First-principles data

* cubic TiRuTe (space group F-43m): GGA-PBE electron band mass 0.65 mₑ
* MgSc6HfO12 (space group C2), -1.5% biaxial strain in the (001) plane: PW91 electron band mass 0.80 mₑ